Calculated properties

According to r2SCAN+rVV10, a nonpolar o-phase (Pbcn) Hf0.5Zr0.5O2 (111) film with 8 layers of metal ions and vacuum on both sides (Miller indices referred to a 4.9 × 5.7 × 5.2 Å cell, alternating Hf and Zr planes, clean surface) (remark: this method missed its lab check; it may have no barrier to the lower form; only metastable) has a change from the bulk in the spacing between cation layers 1 and 2 (counted from the face with the higher vacuum level) of -0.1 %, a change from the bulk in the spacing between cation layers 2 and 3 (counted from the face with the higher vacuum level) of 0.4 %, a change from the bulk in the spacing between cation layers 3 and 4 (counted from the face with the higher vacuum level) of 0.1 %, a change from the bulk in the spacing between cation layers 4 and 5 (counted from the face with the higher vacuum level) of 0.1 %, a change from the bulk in the spacing between cation layers 5 and 6 (counted from the face with the higher vacuum level) of 0.1 % and a change from the bulk in the spacing between cation layers 6 and 7 (counted from the face with the higher vacuum level) of 0.1 %. At the r2SCAN+rVV10 level, a Pca2_1 ZrO2 (101) slab in vacuum (8 cation layers) (37 Å² surface cell with 1 O chemisorbed on each side in a peroxide configuration, polar along [001]) (remark: not checked against measurements; it may have no barrier to the lower form; only metastable) shows a change from the bulk in the spacing between cation layers 1 and 2 (counted from the polarization's positive face) of -4.6 %, a change from the bulk in the spacing between cation layers 2 and 3 (counted from the polarization's positive face) of 3.8 %, a change from the bulk in the spacing between cation layers 3 and 4 (counted from the polarization's positive face) of 2.5 %, a change from the bulk in the spacing between cation layers 4 and 5 (counted from the polarization's positive face) of 0.4 %, a change from the bulk in the spacing between cation layers 5 and 6 (counted from the polarization's positive face) of 3.0 % and a change from the bulk in the spacing between cation layers 6 and 7 (counted from the polarization's positive face) of 6.2 %.